Relaxed structures from a DFT study of Sc on Si's site at the C core of the basal 90° Shockley partial in SiC (P63mc)

They can include metastable forms and reference structures, such as a clean host or a free molecule. Learned potentials proposed many of the starting structures, and made any amorphous part.

The defect in the dipole's cell (C448ScSi447, net moment 1 μB), relaxed in r2SCAN:
896
Lattice="19.5304 -20.1947 -1.4829 17.7455 20.1947 1.5496 0 0 12.3107" pbc="T T T"
C 7.019 -2.97 -0.068
Si 5.339 -2.249 -0.091
C 19.103 -17.969 -0.032
Si 20.901 -17.344 -0.03
C 20.984 -15.45 -0.008
C 15.689 -15.425 -0.014
Si 17.462 -14.801 -0.008
Si 22.776 -14.825 -0.001
C 17.499 -12.908 0.013
C 22.814 -12.92 0.023
Si 15.736 -12.277 0.013
Si 21.041 -12.285 0.021
Si 26.386 -12.304 0.044
C 10.428 -10.42 0.024
C 15.736 -10.398 0.031
C 21.051 -10.39 0.039
Si 13.962 -9.781 0.032
Si 19.271 -9.76 0.039
Si 24.617 -9.743 0.048
C 8.646 -7.958 0.008
C 13.941 -7.903 0.05
C 29.972 -7.817 0.05
Si 10.42 -7.366 0.037
C 31.812 -5.312 0.027
Si 6.937 -4.852 -0.025
Si 28.178 -4.571 0.034
C 33.735 -2.809 -0.006
C 28.169 -2.598 0
Si 31.967 -2.148 -0.023
C 26.396 -10.388 0.05
C 19.249 -7.864 0.057
C 24.614 -7.826 0.063
Si 15.697 -7.263 0.056
Si 21.021 -7.23 0.063
Si 26.397 -7.172 0.064
C 10.413 -5.519 0.06
C 15.647 -5.383 0.077
C 20.968 -5.339 0.084
C 26.382 -5.252 0.078
Si 12.142 -4.826 0.077
Si 17.394 -4.73 0.084
Si 22.737 -4.691 0.092
C 12.092 -2.951 0.119
C 17.285 -2.839 0.105
C 22.621 -2.799 0.121
Si 10.332 -2.417 0.145
Si 15.492 -2.221 0.113
Si 20.794 -2.187 0.113
Si 26.224 -2.074 0.13
C 15.298 -0.334 0.117
C 20.58 -0.304 0.132
Si 18.774 0.322 0.118
Si 13.47 0.268 0.172
Si 24.047 0.369 0.191
C 25.841 -0.219 0.298
C 9.91 -0.628 0.384
C 8.386 -0.547 1.16
C 29.621 -0.193 1.301
C 2.937 -0.318 1.42
Si 4.767 0.295 1.376
Si 31.411 0.387 1.424
C 4.94 2.185 1.438
Si 6.781 2.769 1.444
Si 18.245 -17.332 1.508
C 23.657 -15.47 1.535
C 18.328 -15.441 1.528
Si 14.833 -14.778 1.528
Si 20.11 -14.812 1.534
C 14.857 -12.895 1.549
Si 7.764 -7.36 1.54
C 7.776 -5.505 1.525
C 4.437 -2.876 1.456
C 30.998 -2.756 1.529
Si 7.898 -2.389 1.458
Si 2.713 -2.213 1.457
Si 34.669 -2.184 1.527
Si 29.208 -2.048 1.499
C 34.88 -0.29 1.49
Si 36.684 0.334 1.503
C 31.586 2.275 1.497
Si 33.36 2.882 1.512
Si 28.166 3.02 1.524
C 6.822 4.681 1.498
C 28.178 4.867 1.54
Si 8.625 5.314 1.548
Si 29.948 5.449 1.538
C 8.633 7.24 1.549
C 12.206 9.789 1.547
Si 10.428 10.447 1.54
Si 15.775 10.411 1.548
C 15.799 12.313 1.529
C 21.098 12.283 1.536
Si 17.583 12.933 1.528
Si 22.87 12.885 1.538
Si 12.241 12.98 1.527
C 17.643 14.826 1.508
C 22.91 14.765 1.518
Si 14.098 15.488 1.503
Si 19.433 15.452 1.505
C 19.554 17.35 1.477
Si 17.81 17.997 1.475
C 20.151 -12.913 1.556
C 25.488 -12.94 1.577
Si 13.091 -12.274 1.55
Si 18.382 -12.283 1.556
Si 23.711 -12.292 1.567
C 13.087 -10.408 1.567
C 18.388 -10.395 1.574
C 23.724 -10.386 1.583
Si 11.312 -9.811 1.566
Si 16.613 -9.766 1.575
Si 21.941 -9.753 1.582
Si 27.289 -9.739 1.592
C 11.301 -7.95 1.578
C 16.588 -7.878 1.594
C 21.927 -7.849 1.599
C 27.294 -7.812 1.599
Si 13.053 -7.301 1.591
Si 18.351 -7.244 1.599
Si 23.705 -7.207 1.605
Si 29.078 -7.165 1.588
C 13.02 -5.427 1.617
C 18.295 -5.357 1.621
C 23.664 -5.308 1.624
C 29.091 -5.231 1.575
Si 9.539 -4.936 1.597
Si 14.761 -4.763 1.622
Si 20.053 -4.714 1.627
Si 30.923 -4.656 1.562
Si 25.444 -4.643 1.628
C 19.936 -2.822 1.65
Si 18.128 -2.203 1.648
C 15.937 2.201 1.636
C 21.248 2.229 1.64
C 10.477 2.293 1.589
C 26.43 2.389 1.636
Si 12.286 2.807 1.608
Si 17.699 2.837 1.63
Si 22.986 2.876 1.641
C 12.249 4.711 1.589
C 17.614 4.727 1.604
C 22.92 4.76 1.608
Si 14.025 5.349 1.592
Si 19.378 5.364 1.603
Si 24.662 5.429 1.594
C 13.996 7.254 1.572
C 19.338 7.258 1.581
C 24.641 7.298 1.577
C 29.954 7.318 1.558
Si 12.205 7.876 1.563
Si 17.557 7.88 1.575
Si 22.867 7.891 1.578
Si 28.179 7.918 1.562
C 17.549 9.772 1.555
C 22.854 9.763 1.563
Si 21.087 10.395 1.556
Si 26.396 10.374 1.566
C 9.551 -3.108 1.656
C 14.672 -2.887 1.651
C 25.351 -2.744 1.666
Si 12.899 -2.268 1.655
Si 23.486 -2.156 1.665
C 12.756 -0.44 1.698
C 17.929 -0.318 1.661
C 23.22 -0.278 1.716
Si 16.117 0.306 1.663
Si 21.419 0.338 1.676
Si 26.623 0.544 1.88
Sc 10.703 0.215 2.09
Si 7.499 0.207 2.796
Si 28.832 0.549 2.805
C 5.624 -0.363 2.892
C 19.103 -17.97 3.045
Si 20.9 -17.345 3.047
Si 6.929 -4.868 3.048
C 7.004 -2.995 3.001
Si 5.328 -2.26 2.985
C 32.238 -0.261 2.977
Si 2.074 0.322 2.965
Si 34.036 0.35 3.023
C 7.687 2.106 2.987
C 2.241 2.213 2.987
C 34.205 2.24 3.049
C 29.008 2.395 3.041
Si 4.055 2.827 2.983
Si 30.767 2.943 3.044
Si 5.93 5.337 3.036
C 14.975 14.844 3.046
C 20.288 14.807 3.049
Si 22.068 15.42 3.047
Si 16.777 15.467 3.043
C 16.895 17.364 3.018
C 20.983 -15.451 3.069
C 15.689 -15.425 3.063
Si 17.462 -14.802 3.07
Si 22.775 -14.825 3.077
C 17.499 -12.909 3.091
C 22.814 -12.92 3.101
Si 15.736 -12.277 3.091
Si 21.041 -12.286 3.099
Si 26.385 -12.304 3.123
C 10.427 -10.419 3.101
C 15.735 -10.398 3.109
C 21.051 -10.39 3.117
C 26.396 -10.388 3.128
Si 13.962 -9.781 3.11
Si 19.271 -9.76 3.117
Si 24.617 -9.743 3.126
C 8.645 -7.957 3.086
C 13.94 -7.903 3.128
C 19.25 -7.864 3.136
C 24.614 -7.827 3.14
C 29.972 -7.818 3.127
Si 10.418 -7.365 3.116
Si 15.697 -7.263 3.137
Si 21.021 -7.23 3.141
Si 26.398 -7.173 3.142
C 10.407 -5.514 3.142
C 31.812 -5.312 3.104
Si 28.178 -4.571 3.112
C 33.735 -2.809 3.071
C 28.169 -2.598 3.077
Si 31.967 -2.148 3.055
Si 9.535 2.764 3.099
C 9.516 4.678 3.122
C 14.933 4.712 3.138
C 20.274 4.737 3.146
C 25.545 4.83 3.134
C 30.812 4.816 3.071
Si 11.321 5.317 3.119
Si 16.708 5.353 3.138
Si 22.029 5.38 3.142
Si 27.3 5.464 3.089
C 11.31 7.237 3.104
C 16.67 7.253 3.117
C 21.994 7.266 3.12
C 27.294 7.324 3.099
Si 9.528 7.878 3.091
Si 14.885 7.879 3.11
Si 20.218 7.882 3.116
Si 25.518 7.909 3.112
C 9.535 9.799 3.081
C 14.881 9.778 3.091
C 20.205 9.766 3.097
C 25.509 9.769 3.106
Si 13.104 10.423 3.084
Si 18.436 10.404 3.091
Si 23.735 10.381 3.099
C 13.126 12.334 3.068
C 18.456 12.3 3.07
C 23.736 12.254 3.082
Si 14.919 12.948 3.065
Si 20.232 12.917 3.07
C 15.646 -5.382 3.161
C 20.968 -5.339 3.162
C 26.382 -5.252 3.156
Si 12.133 -4.819 3.155
Si 17.393 -4.73 3.164
Si 22.737 -4.692 3.17
C 12.059 -2.92 3.195
C 17.281 -2.838 3.187
C 22.621 -2.798 3.199
Si 10.27 -2.468 3.236
Si 15.486 -2.224 3.189
Si 20.793 -2.187 3.192
Si 26.224 -2.074 3.207
C 15.284 -0.336 3.227
C 20.579 -0.304 3.211
Si 13.46 0.266 3.225
Si 18.773 0.322 3.199
C 13.229 2.167 3.168
C 18.604 2.215 3.174
C 23.866 2.26 3.187
Si 15.012 2.817 3.164
Si 20.356 2.85 3.174
Si 25.569 2.969 3.172
Si 24.047 0.369 3.269
C 25.842 -0.219 3.375
C 9.632 -0.691 3.838
C 8.196 -0.621 4.307
C 29.622 -0.193 4.379
C 4.433 -2.88 4.537
Si 2.709 -2.216 4.536
C 2.929 -0.32 4.497
Si 4.753 0.292 4.46
Si 31.412 0.387 4.502
C 4.936 2.182 4.517
Si 6.773 2.773 4.529
C 18.008 19.892 4.524
Si 18.245 -17.333 4.586
C 23.655 -15.47 4.613
C 18.328 -15.441 4.606
Si 14.833 -14.778 4.605
Si 20.11 -14.812 4.612
C 14.856 -12.895 4.627
C 20.15 -12.913 4.633
Si 13.091 -12.274 4.628
Si 18.382 -12.283 4.633
Si 23.71 -12.292 4.645
C 13.087 -10.408 4.644
Si 11.312 -9.811 4.643
Si 7.761 -7.362 4.62
C 7.769 -5.506 4.608
Si 30.923 -4.656 4.64
C 30.999 -2.756 4.607
Si 7.825 -2.456 4.566
Si 34.669 -2.184 4.604
Si 29.208 -2.048 4.576
C 34.88 -0.29 4.567
Si 36.683 0.334 4.581
C 31.586 2.275 4.575
Si 33.36 2.882 4.589
Si 28.166 3.02 4.601
C 6.817 4.682 4.576
C 28.178 4.868 4.617
Si 8.619 5.312 4.64
Si 29.948 5.449 4.616
C 8.631 7.238 4.633
C 13.99 7.244 4.65
C 29.953 7.318 4.636
Si 12.203 7.873 4.642
Si 28.179 7.918 4.639
C 12.206 9.786 4.626
C 17.549 9.772 4.633
C 22.854 9.763 4.64
Si 10.429 10.447 4.619
Si 15.775 10.411 4.627
Si 21.086 10.394 4.634
Si 26.395 10.374 4.644
C 15.799 12.313 4.607
C 21.096 12.281 4.614
Si 17.583 12.932 4.606
Si 22.867 12.881 4.616
Si 12.241 12.98 4.604
C 17.643 14.825 4.585
C 22.903 14.758 4.595
Si 14.098 15.488 4.581
Si 19.433 15.451 4.582
C 19.554 17.349 4.553
Si 17.81 17.996 4.551
C 25.486 -12.94 4.654
C 18.388 -10.395 4.652
C 23.724 -10.386 4.66
Si 16.613 -9.766 4.653
Si 21.941 -9.753 4.66
Si 27.29 -9.74 4.67
C 11.3 -7.95 4.655
C 16.588 -7.878 4.672
C 21.927 -7.849 4.677
C 27.295 -7.813 4.677
Si 13.052 -7.299 4.667
Si 18.351 -7.243 4.677
Si 23.705 -7.207 4.683
Si 29.079 -7.165 4.665
C 13.013 -5.422 4.691
C 18.295 -5.356 4.699
C 23.664 -5.308 4.702
C 29.092 -5.231 4.653
Si 9.535 -4.945 4.69
Si 14.748 -4.752 4.699
Si 20.053 -4.714 4.705
Si 25.444 -4.643 4.706
C 14.639 -2.857 4.725
C 19.935 -2.821 4.728
C 25.351 -2.744 4.743
Si 12.849 -2.261 4.744
Si 18.127 -2.201 4.726
Si 23.487 -2.156 4.743
C 17.928 -0.316 4.742
C 10.5 2.099 4.698
C 15.933 2.203 4.713
C 21.248 2.229 4.718
C 26.43 2.389 4.713
Si 12.306 2.775 4.702
Si 17.698 2.838 4.707
Si 22.986 2.876 4.719
C 12.233 4.678 4.668
C 17.613 4.727 4.682
C 22.92 4.76 4.685
Si 14.019 5.335 4.67
Si 19.377 5.364 4.68
Si 24.662 5.429 4.672
C 19.338 7.257 4.658
C 24.641 7.298 4.654
Si 17.557 7.88 4.653
Si 22.867 7.891 4.656
C 9.521 -3.112 4.771
C 12.536 -0.375 4.8
C 23.22 -0.278 4.794
Si 16.116 0.31 4.75
Si 21.42 0.338 4.754
Si 10.676 0.222 5.039
Si 26.624 0.544 4.957
Si 7.428 0.2 5.883
Si 28.833 0.548 5.882
C 5.588 -0.367 5.987
Si 2.07 0.321 6.045
C 19.103 -17.97 6.124
Si 20.9 -17.345 6.126
C 20.982 -15.451 6.147
C 15.689 -15.425 6.141
Si 17.462 -14.802 6.148
Si 6.92 -4.877 6.142
C 6.978 -3.012 6.112
C 33.736 -2.809 6.149
Si 5.311 -2.264 6.077
Si 31.967 -2.148 6.132
C 32.238 -0.261 6.055
Si 34.036 0.35 6.101
C 7.671 2.1 6.059
C 2.239 2.212 6.065
C 34.206 2.24 6.126
C 29.008 2.395 6.118
Si 4.052 2.828 6.063
Si 30.767 2.943 6.121
C 30.812 4.816 6.149
Si 5.927 5.337 6.115
C 13.126 12.334 6.146
C 18.455 12.299 6.148
Si 14.919 12.947 6.143
Si 20.23 12.915 6.148
C 14.975 14.844 6.123
C 20.285 14.805 6.127
Si 22.065 15.415 6.126
Si 16.777 15.466 6.12
C 16.895 17.364 6.095
Si 22.774 -14.825 6.155
C 17.499 -12.908 6.168
C 22.813 -12.92 6.178
Si 15.736 -12.277 6.169
Si 21.04 -12.285 6.176
Si 26.387 -12.309 6.2
C 10.427 -10.42 6.179
C 15.735 -10.398 6.187
C 21.051 -10.39 6.194
C 26.398 -10.391 6.205
Si 13.962 -9.781 6.187
Si 19.271 -9.76 6.195
Si 24.618 -9.744 6.203
C 8.646 -7.958 6.165
C 13.939 -7.901 6.203
C 19.25 -7.864 6.213
C 24.614 -7.827 6.218
C 29.972 -7.817 6.205
Si 10.42 -7.367 6.196
Si 15.695 -7.259 6.212
Si 21.021 -7.23 6.219
Si 26.398 -7.173 6.219
C 10.411 -5.519 6.223
C 15.641 -5.375 6.234
C 20.968 -5.338 6.239
C 26.383 -5.252 6.234
C 31.812 -5.312 6.182
Si 12.135 -4.822 6.237
Si 17.39 -4.727 6.24
Si 22.737 -4.691 6.247
Si 28.178 -4.571 6.19
C 28.169 -2.598 6.155
Si 9.531 2.7 6.211
Si 15.017 2.819 6.247
C 9.522 4.632 6.188
C 14.932 4.712 6.217
C 20.274 4.737 6.224
C 25.545 4.83 6.212
Si 11.318 5.301 6.201
Si 16.707 5.354 6.216
Si 22.029 5.38 6.22
Si 27.3 5.464 6.167
C 11.308 7.226 6.181
C 16.669 7.253 6.194
C 21.994 7.266 6.198
C 27.294 7.324 6.177
Si 9.529 7.876 6.17
Si 14.883 7.875 6.187
Si 20.218 7.881 6.194
Si 25.518 7.909 6.19
C 9.536 9.798 6.159
C 14.881 9.775 6.168
C 20.205 9.765 6.175
C 25.509 9.769 6.184
Si 13.104 10.422 6.162
Si 18.436 10.403 6.169
Si 23.734 10.38 6.177
C 23.734 12.252 6.16
C 12.072 -2.933 6.28
C 17.272 -2.835 6.261
C 22.621 -2.798 6.277
Si 10.308 -2.414 6.326
Si 15.474 -2.219 6.266
Si 20.793 -2.186 6.269
Si 26.225 -2.074 6.285
C 15.242 -0.334 6.287
C 20.579 -0.303 6.289
Si 13.412 0.282 6.328
Si 18.774 0.323 6.276
Si 24.048 0.37 6.346
C 13.238 2.173 6.257
C 18.604 2.216 6.251
C 23.867 2.26 6.264
Si 20.356 2.851 6.251
Si 25.57 2.969 6.25
C 25.843 -0.219 6.453
C 9.868 -0.577 6.658
C 8.304 -0.57 7.28
C 29.622 -0.193 7.457
Si 4.74 0.294 7.545
C 4.424 -2.881 7.623
Si 7.88 -2.406 7.619
Si 2.704 -2.215 7.619
C 2.92 -0.319 7.581
C 34.88 -0.29 7.646
Si 31.412 0.387 7.58
C 4.932 2.185 7.596
Si 6.771 2.773 7.607
C 19.552 17.348 7.632
Si 17.808 17.996 7.63
C 18.005 19.892 7.603
Si 18.244 -17.332 7.664
C 23.655 -15.469 7.69
C 18.328 -15.441 7.684
Si 14.833 -14.778 7.683
Si 20.109 -14.811 7.69
C 14.857 -12.896 7.704
C 20.15 -12.913 7.711
C 25.485 -12.94 7.731
Si 13.091 -12.275 7.705
Si 18.382 -12.283 7.711
Si 23.71 -12.292 7.722
C 13.088 -10.409 7.722
C 18.387 -10.394 7.729
C 23.723 -10.386 7.738
Si 11.313 -9.813 7.721
Si 16.612 -9.765 7.729
Si 21.941 -9.753 7.737
Si 27.29 -9.74 7.747
C 11.302 -7.953 7.733
C 16.587 -7.876 7.748
Si 7.765 -7.36 7.7
Si 13.053 -7.301 7.745
Si 29.078 -7.164 7.743
C 7.777 -5.506 7.688
C 29.092 -5.231 7.73
Si 30.923 -4.656 7.718
C 30.999 -2.756 7.684
Si 34.669 -2.184 7.682
Si 29.208 -2.048 7.654
Si 36.683 0.334 7.66
C 31.586 2.275 7.653
Si 33.36 2.882 7.667
Si 28.166 3.02 7.679
C 6.817 4.681 7.652
C 12.234 4.677 7.749
C 28.178 4.867 7.695
Si 8.625 5.294 7.713
Si 24.663 5.429 7.749
Si 29.948 5.449 7.693
C 8.634 7.227 7.705
C 13.99 7.243 7.728
C 19.338 7.257 7.736
C 24.641 7.298 7.732
C 29.953 7.318 7.713
Si 12.202 7.869 7.719
Si 17.557 7.88 7.73
Si 22.867 7.891 7.734
Si 28.179 7.918 7.717
C 12.205 9.784 7.702
C 17.549 9.771 7.71
C 22.853 9.763 7.719
Si 10.429 10.447 7.696
Si 15.775 10.409 7.704
Si 21.085 10.393 7.712
Si 26.396 10.374 7.722
C 15.798 12.312 7.684
C 21.094 12.278 7.692
Si 17.582 12.932 7.683
Si 22.864 12.877 7.695
Si 12.241 12.98 7.682
C 17.642 14.825 7.663
C 22.896 14.751 7.676
Si 14.098 15.488 7.659
Si 19.432 15.451 7.661
C 21.927 -7.849 7.755
C 27.295 -7.813 7.755
Si 18.351 -7.243 7.754
Si 23.705 -7.207 7.76
C 13.017 -5.426 7.77
C 18.294 -5.355 7.774
C 23.665 -5.308 7.779
Si 9.54 -4.927 7.763
Si 14.751 -4.753 7.778
Si 20.052 -4.713 7.781
Si 25.444 -4.643 7.783
C 9.551 -3.096 7.832
C 14.648 -2.86 7.806
C 19.933 -2.821 7.804
C 25.351 -2.744 7.821
Si 12.864 -2.261 7.829
Si 18.123 -2.201 7.801
Si 23.487 -2.156 7.82
C 17.918 -0.316 7.811
Si 16.101 0.309 7.821
Si 21.422 0.339 7.83
C 10.506 2.091 7.795
C 15.935 2.202 7.79
C 21.249 2.229 7.795
C 26.43 2.389 7.791
Si 12.302 2.774 7.79
Si 17.699 2.837 7.785
Si 22.987 2.876 7.796
C 17.613 4.726 7.759
C 22.92 4.76 7.763
Si 14.019 5.334 7.75
Si 19.377 5.364 7.758
C 12.573 -0.376 7.901
C 23.222 -0.278 7.871
Si 26.624 0.544 8.035
Si 10.706 0.194 8.077
Si 7.487 0.209 8.927
C 5.617 -0.361 9.047
Si 28.833 0.549 8.96
Si 5.329 -2.255 9.145
C 32.238 -0.261 9.133
Si 2.071 0.322 9.127
C 7.683 2.108 9.131
C 2.239 2.214 9.145
Si 4.053 2.829 9.142
C 19.103 -17.969 9.202
Si 20.9 -17.344 9.204
C 20.983 -15.45 9.226
C 15.689 -15.425 9.219
Si 17.462 -14.802 9.225
Si 22.775 -14.825 9.233
C 17.499 -12.909 9.246
Si 15.736 -12.277 9.246
C 8.647 -7.958 9.243
Si 6.932 -4.858 9.212
C 7.007 -2.983 9.169
C 33.735 -2.809 9.227
C 28.169 -2.598 9.233
Si 31.967 -2.148 9.21
Si 34.036 0.35 9.179
C 34.205 2.24 9.204
C 29.008 2.395 9.196
Si 30.767 2.943 9.199
C 30.812 4.816 9.227
Si 5.927 5.338 9.192
Si 27.3 5.464 9.245
Si 9.529 7.878 9.243
C 9.536 9.799 9.234
C 14.881 9.776 9.245
Si 13.104 10.422 9.238
Si 18.436 10.403 9.246
C 13.126 12.334 9.223
C 18.454 12.299 9.226
C 23.736 12.254 9.238
Si 14.919 12.948 9.22
Si 20.23 12.915 9.226
C 14.975 14.844 9.201
C 20.283 14.805 9.206
Si 22.062 15.416 9.207
Si 16.777 15.466 9.199
C 16.894 17.364 9.174
C 22.814 -12.919 9.256
Si 21.041 -12.285 9.254
Si 26.385 -12.303 9.275
C 10.428 -10.42 9.257
C 15.736 -10.399 9.264
C 21.051 -10.39 9.272
C 26.396 -10.387 9.283
Si 13.963 -9.782 9.264
Si 19.271 -9.76 9.272
Si 24.617 -9.742 9.281
C 13.941 -7.904 9.281
C 19.249 -7.864 9.29
C 24.614 -7.826 9.296
C 29.972 -7.817 9.282
Si 10.421 -7.366 9.271
Si 15.696 -7.26 9.29
Si 21.021 -7.23 9.296
Si 26.397 -7.173 9.297
C 10.414 -5.519 9.294
C 15.644 -5.377 9.312
C 20.968 -5.339 9.316
C 26.382 -5.252 9.311
C 31.812 -5.312 9.259
Si 12.139 -4.822 9.314
Si 17.392 -4.728 9.317
Si 22.737 -4.691 9.324
Si 28.178 -4.571 9.267
C 17.278 -2.836 9.338
Si 15.482 -2.219 9.347
Si 20.794 -2.187 9.345
Si 18.775 0.323 9.348
C 13.245 2.173 9.337
C 18.606 2.215 9.327
C 23.866 2.26 9.342
Si 9.545 2.7 9.294
Si 15.019 2.819 9.326
Si 20.356 2.851 9.328
Si 25.569 2.969 9.328
C 9.524 4.637 9.265
C 14.934 4.713 9.295
C 20.275 4.737 9.301
C 25.545 4.83 9.289
Si 11.319 5.303 9.28
Si 16.708 5.354 9.293
Si 22.029 5.38 9.297
C 11.308 7.228 9.259
C 16.67 7.254 9.272
C 21.994 7.266 9.276
C 27.294 7.324 9.254
Si 14.883 7.876 9.265
Si 20.218 7.882 9.272
Si 25.518 7.909 9.267
C 20.205 9.766 9.254
C 25.509 9.769 9.262
Si 23.735 10.381 9.255
C 12.084 -2.937 9.357
C 22.621 -2.798 9.353
Si 10.321 -2.409 9.397
Si 26.225 -2.074 9.363
C 15.26 -0.334 9.368
C 20.58 -0.303 9.362
Si 13.432 0.279 9.417
Si 24.048 0.37 9.424
C 25.842 -0.219 9.531
C 9.902 -0.57 9.7
C 8.318 -0.556 10.349
C 29.621 -0.193 10.534
Si 4.771 0.295 10.618
Si 18.244 -17.332 10.742
C 4.438 -2.875 10.696
Si 7.901 -2.392 10.688
Si 2.713 -2.213 10.694
Si 29.208 -2.049 10.732
C 2.938 -0.317 10.657
C 34.88 -0.29 10.724
Si 36.683 0.334 10.738
Si 31.411 0.387 10.657
C 4.94 2.186 10.672
C 31.586 2.275 10.73
Si 6.78 2.773 10.681
Si 33.36 2.882 10.745
C 6.819 4.684 10.727
C 17.642 14.825 10.742
Si 14.098 15.488 10.736
Si 19.431 15.451 10.74
C 19.55 17.349 10.714
Si 17.808 17.996 10.71
C 18.006 19.892 10.684
C 23.657 -15.469 10.768
C 18.328 -15.441 10.761
Si 14.833 -14.778 10.761
Si 20.11 -14.811 10.767
C 14.857 -12.895 10.782
C 20.151 -12.913 10.789
C 25.488 -12.94 10.809
Si 13.091 -12.274 10.783
Si 18.383 -12.283 10.789
Si 23.712 -12.292 10.8
C 13.088 -10.409 10.8
C 18.388 -10.395 10.807
C 23.724 -10.386 10.816
Si 11.313 -9.812 10.798
Si 16.613 -9.767 10.807
Si 21.941 -9.753 10.815
Si 27.289 -9.739 10.825
C 11.302 -7.952 10.81
C 16.588 -7.878 10.825
C 21.927 -7.849 10.832
C 27.294 -7.812 10.832
Si 7.764 -7.356 10.775
Si 13.054 -7.303 10.822
Si 18.351 -7.244 10.832
Si 23.705 -7.206 10.838
Si 29.078 -7.164 10.82
C 7.777 -5.501 10.761
C 13.021 -5.432 10.846
C 29.091 -5.231 10.808
Si 9.543 -4.93 10.832
Si 30.923 -4.656 10.795
C 30.998 -2.756 10.762
Si 34.668 -2.183 10.76
Si 28.166 3.02 10.757
C 12.236 4.68 10.827
C 17.615 4.728 10.837
C 22.92 4.76 10.841
C 28.178 4.867 10.773
Si 8.621 5.316 10.78
Si 14.02 5.336 10.828
Si 19.379 5.365 10.835
Si 24.662 5.429 10.827
Si 29.948 5.449 10.771
C 8.631 7.242 10.776
C 13.991 7.246 10.806
C 19.338 7.258 10.814
C 24.641 7.298 10.81
C 29.954 7.318 10.791
Si 12.204 7.874 10.796
Si 17.558 7.881 10.808
Si 22.867 7.891 10.811
Si 28.179 7.917 10.795
C 12.206 9.787 10.779
C 17.549 9.772 10.788
C 22.854 9.763 10.796
Si 10.429 10.447 10.773
Si 15.775 10.411 10.781
Si 21.086 10.395 10.789
Si 26.396 10.374 10.8
C 15.798 12.313 10.762
C 21.097 12.282 10.769
Si 17.582 12.932 10.761
Si 22.869 12.883 10.772
Si 12.241 12.98 10.759
C 22.905 14.76 10.752
C 18.296 -5.357 10.852
C 23.664 -5.308 10.857
Si 14.753 -4.755 10.856
Si 20.054 -4.714 10.859
Si 25.444 -4.643 10.861
C 9.56 -3.109 10.894
C 14.656 -2.863 10.884
C 19.937 -2.822 10.881
C 25.351 -2.744 10.898
Si 12.872 -2.261 10.906
Si 18.13 -2.202 10.878
Si 23.486 -2.156 10.897
C 17.936 -0.317 10.885
C 23.22 -0.278 10.949
Si 16.127 0.309 10.893
Si 21.419 0.338 10.907
C 10.508 2.097 10.874
C 15.942 2.203 10.867
C 21.248 2.229 10.873
C 26.43 2.389 10.869
Si 12.304 2.772 10.868
Si 17.702 2.838 10.862
Si 22.986 2.876 10.874
C 12.593 -0.379 10.977
Si 26.624 0.544 11.113
Si 10.717 0.188 11.151
Si 7.538 0.217 12.017
Si 28.832 0.549 12.038
C 5.645 -0.357 12.13
C 32.237 -0.261 12.21
Si 2.076 0.322 12.2
C 7.694 2.119 12.209
C 2.242 2.214 12.221
Si 4.056 2.829 12.217
Si 34.035 0.35 12.257
C 34.205 2.24 12.282
C 29.008 2.395 12.274
Si 30.767 2.943 12.277
C 9.515 4.682 12.32
C 30.812 4.816 12.304
Si 5.931 5.337 12.268
Si 27.3 5.464 12.322
C 11.31 7.24 12.335
C 16.671 7.255 12.349
C 27.294 7.324 12.332
Si 9.529 7.88 12.32
Si 14.886 7.88 12.341
Si 20.218 7.882 12.35
Si 25.518 7.909 12.345
C 9.535 9.801 12.312
C 14.882 9.779 12.322
C 20.205 9.767 12.331
C 25.509 9.769 12.34
Si 13.104 10.424 12.316
Si 18.436 10.404 12.324
Si 23.735 10.382 12.333
C 13.125 12.335 12.301
C 18.456 12.3 12.304
C 23.737 12.255 12.316
Si 14.919 12.948 12.298
Si 20.232 12.918 12.304
C 14.974 14.844 12.279
C 20.288 14.807 12.283
Si 22.069 15.422 12.282
Si 16.776 15.467 12.276
C 16.893 17.364 12.253
C 13.25 2.174 12.412
C 18.605 2.214 12.407
C 23.866 2.26 12.42
Si 9.55 2.758 12.357
Si 15.018 2.82 12.401
Si 20.356 2.85 12.406
Si 25.569 2.969 12.405
C 14.938 4.716 12.372
C 20.275 4.737 12.379
C 25.545 4.83 12.367
Si 11.318 5.32 12.352
Si 16.71 5.355 12.37
Si 22.029 5.38 12.375
C 21.994 7.266 12.353
C 18.009 19.892 13.759
